Calculations on Y11PdW12O48 in Pm, No. 6 with r2SCAN+U yield a density of 7.19 g/cm³ and an energy above competing phases of 109 meV/atom.
With r2SCAN meta-GGA, we obtain for Nb15AlC16 in Im-3m, No. 229 a magnetic moment of 0.00 μB/atom.